Simulation summary

Formula	Case	Functional	Remark	Ionization energy of occupied level 24, counted from the highest, degenerate levels grouped [eV]
gaseous SiMe3(dmae)	name: (2-dimethylaminoethoxy)trimethylsilane	G0W0@ωB97X-D3(BJ)//ωB97X-D3(BJ)	not checked against measurements	30.7